Calculations on a neutral In vacancy (site 2 of 4) in In4Ga3As2Sb5 in P1 (28-atom cell, from the pure elements) with PBEsol yield a formation enthalpy of 0.58 eV.
Calculations on Vac_N× (next to 6 Zr) in Zr3YN4 in Pm-3m (32-atom simulation cell, with respect to the elemental phases) with r²SCAN (remark: doubtful) yield a formation enthalpy of 3.65 eV.
Calculations on Vac_Si× in a sheet of AlPSiS (48-atom simulation cell, with respect to the elemental phases) with GAM (remark: doubtful: it includes the strain energy of another functional's geometry) yield a formation enthalpy of 2.20 eV.
Calculations on Ga_In× (site 2 of 4) in Ga2In2P3As in R3m (48-atom simulation cell, with respect to the elemental phases) with HSE06 (remark: doubtful: it includes the strain energy of another functional's geometry) yield a formation enthalpy of -0.51 eV.
With r²SCAN, we obtain for Vac_Ta× (site 2 of 2) in NbTaN2 in P-62m (36-atom simulation cell, with respect to the elemental phases) a formation enthalpy of 3.68 eV.
Calculations on Vac_Cd× (next to 4 Se) in Cd3MgS2Se2 in R3m (32-atom simulation cell, with respect to the elemental phases) with PBEsol (remark: doubtful) yield a formation enthalpy of 3.23 eV.
With HSE06, we obtain for Zr_Ag× (12-fold site) in InAg2Zr in P4mm (32-atom simulation cell, with respect to the elemental phases) (remark: doubtful: it includes the strain energy of another functional's geometry) a formation enthalpy of 0.24 eV.
With r2SCAN+rVV10, we obtain for Vac_Se× (next to 1 Al, 2 Cr and 1 Zn) in AlCr3Zn2Se8 in R-3m (28-atom simulation cell, with respect to the elemental phases) (remark: doubtful: it includes the strain energy of another functional's geometry) a formation enthalpy of 3.42 eV.
With PET-MAD-S 1.6 (machine-learned potential), we obtain for Vac_Pd× (site 1 of 4) in AuPd9Ta2 in P4/mmm (24-atom simulation cell, with respect to the elemental phases) a formation enthalpy of 1.35 eV.
Calculations on Vac_O× (site 2 of 3) in Ti2ZrO6 in C2 (36-atom simulation cell, with respect to the elemental phases) with HSE06 (remark: doubtful: it includes the strain energy of another functional's geometry) yield a formation enthalpy of 5.97 eV.
With PBEsol+D4, we obtain for Al_Ga× (next to 3 P and 1 Sb) in Al2Ga4P3Sb3 in Pm (24-atom simulation cell, with respect to the elemental phases) a formation enthalpy of -0.24 eV.
Calculations on a neutral Tl-on-Te antisite in Tl5Te2Br in I4/mcm (32-atom cell, from the pure elements) with PET-MAD-S 1.6 (machine-learned potential) yield a formation enthalpy of 2.23 eV.
With PBEsol, we obtain for a neutral Sn-on-Ge antisite in Si4GeSn3 in R3 (32-atom cell, from the pure elements) a formation enthalpy of -0.02 eV.
Calculations on In_Al× in AlInB2P4 in Pmm2 (32-atom simulation cell, with respect to the elemental phases) with PBEsol yield a formation enthalpy of 1.22 eV.
Calculations on N_i× in VNCl4 in P-1 (36-atom simulation cell, with respect to the elemental phases) with HSE06+D3(BJ) (remark: doubtful: it includes the strain energy of another functional's geometry) yield a formation enthalpy of -0.70 eV.
Calculations on Al_Co× (site 3 of 3) in AlCo6Ge in P4/mmm (32-atom simulation cell, with respect to the elemental phases) with PBEsol yield a formation enthalpy of 0.41 eV.
With PET-OMat-S (machine-learned potential), we obtain for Zr_Ti× (site 3 of 3) in NbTi3Zr2N6 in Pm (24-atom simulation cell, with respect to the elemental phases) a formation enthalpy of 0.14 eV.
Calculations on a neutral H interstitial in Cu6ZnGa in P-6m2 (24-atom cell, from the pure elements) with HSE06 (remark: doubtful: it includes the strain energy of another functional's geometry) yield a formation enthalpy of 0.95 eV.
With mBEEF, we obtain for Zr_Hf× (site 3 of 3) in ZrHf3S6Se2 in P3m1 (36-atom simulation cell, with respect to the elemental phases) (remark: doubtful: it includes the strain energy of another functional's geometry) a formation enthalpy of -0.06 eV.
Calculations on a neutral Hf vacancy in HfSTe in P21/m (24-atom cell, from the pure elements) with optB88-vdW yield a formation enthalpy of 5.03 eV.
Calculations on a neutral Hf vacancy (14-fold site) in Hf6BGe2 in P31m (27-atom cell, from the pure elements) with HSE06 (remark: doubtful: it includes the strain energy of another functional's geometry) yield a formation enthalpy of 4.18 eV.
Calculations on Vac_Zn× (next to 4 S) in Zn3Cd4S4Se3 in R3m (42-atom simulation cell, with respect to the elemental phases) with PBEsol yield a formation enthalpy of 3.86 eV.
With HSE06, we obtain for a neutral C vacancy (site 2 of 5) in TaNbC2 in P-1 (32-atom cell, from the pure elements) (remark: doubtful: it includes the strain energy of another functional's geometry) a formation enthalpy of 0.28 eV.
With MACE-MPA-0 (machine-learned potential), we obtain for Pt_Te× (site 2 of 2) in Pt2Se3Te in P1 (36-atom simulation cell, with respect to the elemental phases) (remark: doubtful: it includes the strain energy of another functional's geometry) a formation enthalpy of 1.08 eV.
Calculations on Pd_i× in Pd3RhGe4 in Pm (32-atom simulation cell, with respect to the elemental phases) with r2SCAN+SOC (remark: doubtful: it includes the strain energy of another functional's geometry) yield a formation enthalpy of 0.98 eV.
Calculations on a neutral Ca vacancy in Ca2MgAu in P4/mmm (32-atom cell, from the pure elements) with N12 (remark: doubtful: it includes the strain energy of another functional's geometry) yield a formation enthalpy of 1.29 eV.
With MACE-MPA-0 (machine-learned potential), we obtain for a neutral C vacancy (site 3 of 5) in Ta3TiVC5 in R3m (40-atom cell, from the pure elements) a formation enthalpy of 0.75 eV.
With PET-OMAD-S (machine-learned potential), we obtain for Vac_Sn× in SnZnTi6 in Pm-3 (32-atom simulation cell, with respect to the elemental phases) a formation enthalpy of 3.62 eV.
With PBEsol, we obtain for O_i× in CdK2N12 in C2/m (45-atom simulation cell, with respect to the elemental phases) a formation enthalpy of 0.26 eV.
With r²SCAN, we obtain for Ga_i× in Ga2Zr5Sb in Fmmm (32-atom simulation cell, with respect to the elemental phases) a formation enthalpy of 1.23 eV.
With HSE06, we obtain for Vac_Al× (site 5 of 5) in Al5NAs4 in Cm (50-atom simulation cell, with respect to the elemental phases) (remark: doubtful: it includes the strain energy of another functional's geometry) a formation enthalpy of 2.99 eV.
With r2SCAN+SOC, we obtain for Ti_Al× (next to 4 Al, 4 Nb and 4 Ti) in Al4RuNbTi2 in Pmmm (32-atom simulation cell, with respect to the elemental phases) a formation enthalpy of 0.67 eV.